DFT results

Formula  Space group  Case  measured  Theory  Theoretical band gap [eV]
BaPtBiO6  No. 149  uniaxial [11-20] strain of +1%  -  HSE06  0.00
Ga2PAs  No. 156  (0001) biaxial strain, ε = -0.5%  unstrained GaP0.5As0.5 (alloy, F-43m): band gap = 2.05 eV  WC  0.85
CaY2Al9  No. 166  -  -  HSE06  0.00
molybdenum diarsenide  No. 12  (001) biaxial strain, ε = +1.6%  unstrained MoAs2 (C2/m): band gap = 0 eV (a metal, no gap)  HISS  0.00
SrCaO2  No. 123  under 8 GPa  -  DSH  6.41
Ti2PtNiGe2  R3m  -  -  TPSS  0.73
KRbMg3GeP4  No. 3  under uniaxial strain of +2.4% in the [001] direction, other dimensions fixed  -  HSE06  1.67
h-zirconium ruthenium phosphide  -  -  band gap = 0 eV (hexagonal ZrRuSi type (ordered Fe2P), a metal, no gap)  r2SCAN  0.00
KTlSeS  No. 46  under uniaxial strain of +2.25% in the [010] direction, other dimensions fixed  -  HSE06  2.12
ScAgS2  No. 113  -  -  PBEsol  0.71
Ag2ZnSiSSe3  Cm  -0.8% biaxial strain in the (100) plane  -  DD-r2SCANH  1.87
HfZrRh2P2  No. 160  -  -  evGW0@r2SCAN  1.63
Li3Ga  No. 225  (110) biaxial strain, ε = -3.6%  -  HSEsol  0.00
In4AlP3N2  No. 8  -  -  HSE06  0.30
Ba2Y2O5  No. 12  uniaxial [100] strain of -3%  -  PBEsol  2.76
LuAu4Sn  No. 191  -  -  HSE06  0.00